When Hf₂TiC₃ (No. 139) is calculated with DFT-PBEsol, the cell volume per atom is 12 Å³/atom.